DFT results

TiW2Se4Te2 [P3m1] by r²SCAN+rVV10 => electronic density of states near the Fermi level (within about 0.2 eV) 0.298 states/eV per atom
Cd6SSe4Te [P3m1, trigonal] by MACE-MPA-0 (machine-learned potential) => C44 11.70 GPa, ν (Hill average) 0.347, longitudinal wave velocity of the polycrystalline aggregate 3.320 km/s, S-wave velocity of the polycrystalline material 1.608 km/s, Debye temperature from elastic wave velocities 171.9 K
LiCdBN2 [I-4m2, tetragonal], on the lattice of LiMgBN2 by r2SCAN meta-GGA => hole eff. mass (directional harmonic avg.) 0.849 m_0, C11 122.4 GPa, C12 174.3 GPa, C13 157.9 GPa, C33 221.1 GPa
K4Na2SbBi [P-6m2, hexagonal], -1.2% uniaxial strain along [1-100] by TASK => calculated min. direct gap 1.721 eV
Hf3Nb3Ge2Si [P-62m, hexagonal] by DFT (PBEsol) => reflectance R at λ = 589 nm 57.10 %, 589 nm refractive index 3.618, 193 nm refractive index 1.811, k at 193 nm 1.802
TiNbRu2Co2 [Imm2, orthorhombic], +0.75% biaxial strain in the (010) plane by HSE12s => volume 13.7 Å³ per atom
Zr2SiC [P63/mmc, hexagonal], on the lattice of Zr2GaC by r2SCAN meta-GGA => calculated bandgap energy 0.00 eV
Sc2C [P-3m1, trigonal], -2.25% biaxial strain in the (0001) plane by CHGNet 0.3.0 (machine-learned potential) => volume 17.5 Å³ per atom